Y$_{8}$CP$_{3}$S$_{4}$ in R$\bar{3}$m, Cl$_{S}$ center (site 1 of 2), on 1 of 8 sublattice sites by DFT (r2SCAN) => density of states within about 0.4 eV of the Fermi level 0.293 states/eV per atom
Ge$_{4}$Si$_{9}$C in Cm, neutral Si$_{Ge}$ center (next to 4 Si), 28-atom host supercell by DFT (PBEsol) => density of states within about 0.4 eV of the Fermi level 0.079 states/eV per atom
La$_{3}$ZnO in Imma, neutral La$_{Zn}$ center, 30-atom host supercell by r2SCAN+SOC => density of states within about 0.4 eV of the Fermi level 0.726 states/eV per atom
Ba$_{3}$Mg$_{2}$In$_{7}$ in C2/m, neutral V$_{In}$ center (7-fold site), 36-atom host supercell by DFT (r2SCAN) => density of states within about 0.4 eV of the Fermi level 0.440 states/eV per atom